| formula | space group | case | method | lattice constant a [Å] | lattice constant b [Å] | lattice constant c [Å] | density [g/cm³] | mean distance to the nearest neighbour [Å] | shortest distance from N to its first shell of neighbours [Å] |
|---|---|---|---|---|---|---|---|---|---|
| Ga1 In1 N3 Y1 | C2/m | P = 6 GPa | PBEsol | 14.02 | 3.279 | 6.416 | 7.326 | 2.168 | 2.120 |